* CH adsorbed on Co(0001): rev-vdW-DF2 (remark: this method missed its lab check) reaction energy of formation from gaseous CH₄ and gaseous H₂ 1.01 eV
* a-GaZnO (Ga:Zn = 1:2), Zn atom (bonded to 4 O; 3.27 Å from the defect) at an O vacancy holding two H (charge +2; as one H on metal and a hydroxyl; the missing O was bonded to 1 Ga and 3 Zn; nearest metals Ga at 1.9 Å, Zn at 1.9 Å, Zn at 2.1 Å, Zn at 2.8 Å and Zn at 3.3 Å): HSE06 on r²SCAN geometries (remark: such values missed their lab check; a learned potential made the glass) ⁶⁷Zn C_Q -25.4 MHz